Calculated properties

[ωB97M-V/SMD//B3LYP-D4] aqueous [In(OH)3-NH2]⁻, before any attack on the bond shown by the dash (remark: continuum solvation is poor at so high a charge): In(central)–N(leaving) Wiberg index = 0.70, intrinsic atomic orbital (IAO) charge on the In center = 1.53 e, leaving N atom charge (IAO) = -1.10 e, energy of the highest occupied molecular orbital = -9.158 eV, LUMO level (possibly a diffuse orbital) = 0.344 eV
[ωB97M-V/SMD//B3LYP-D4] first transition state (TS1) along the pathway by which HCl breaks the In–N bond of InCl₂(H₂O)-NH₂ (a cluster representing InN) in water, 3 further explicit waters, etchant at 1 mol/L, its parts already together, a path on which the metal first binds the new group; at this point: In-Cl forms: In(central)–N(leaving) Wiberg index = 0.41, intrinsic atomic orbital (IAO) charge on the In center = 1.29 e, leaving N atom charge (IAO) = -0.81 e, Wiberg bond index of the forming In–Cl bond = 0.15